Q: What does PBEsol give for CoCu (P-6m2, No. 187) (+0.8% uniaxial strain along [11-20]) (remark: doubtful)?
A: The avg. transverse strain ε<sub>T</sub> is -0.260 %.

Task: estimate the PBE result for tetragonal PbTiO3 (P4mm) (+1.5% uniaxial strain along [110]).
Answer: avg. transverse strain ε<sub>T</sub> -0.796 %

Task: estimate the r2SCAN result for VWCN (R3m, No. 160) (-1% uniaxial strain along [0001]).
Answer: avg. transverse strain ε<sub>T</sub> 0.246 %

Q: What does PBE+D3(BJ) give for In<sub>3</sub>Ga<sub>4</sub>AlSe<sub>8</sub> (P3m1, No. 156) (+2% uniaxial strain along [1-100])?
A: The avg. transverse strain ε<sub>T</sub> is -0.488 %.

Q: What does PBEsol give for wurtzite GaP (P63mc) (-2.4% uniaxial strain along [0001])?
A: The avg. transverse strain ε<sub>T</sub> is 0.426 %.

Task: estimate the rev-vdW-DF2 result for Ge<sub>2</sub>Bi<sub>2</sub>Te<sub>5</sub> (R3m, No. 160) (-1.5% uniaxial strain along [1-100]).
Answer: avg. transverse strain ε<sub>T</sub> 0.435 %

Task: estimate the PBEsol result for W<sub>3</sub>AlC<sub>2</sub> (P6<sub>3</sub>/mmc, No. 194) (-1.6% uniaxial strain along [0001]).
Answer: avg. transverse strain ε<sub>T</sub> 0.494 %

Task: estimate the PBE result for HfNb<sub>4</sub>N<sub>5</sub> (I4/mmm, No. 139) (+1.5% uniaxial strain along [001]).
Answer: avg. transverse strain ε<sub>T</sub> -0.208 %

Q: What does PBEsol give for Ga3AsSb2 (I-4m2) (+2.4% uniaxial strain along [001])?
A: The avg. transverse strain ε<sub>T</sub> is -0.720 %.

Task: estimate the PBEsol result for CoNi<sub>2</sub>Si<sub>6</sub> (P-3m1, No. 164) (-2.4% uniaxial strain along [0001]).
Answer: avg. transverse strain ε<sub>T</sub> 0.520 %

Q: What does PBEsol give for tetrataenite (FeNi) (-3% uniaxial strain along [110])?
A: The avg. transverse strain ε<sub>T</sub> is 1.220 %.

Q: What does PBEsol give for wurtzite AlP (P63mc) (+2% uniaxial strain along [1-100])?
A: The avg. transverse strain ε<sub>T</sub> is -0.515 %.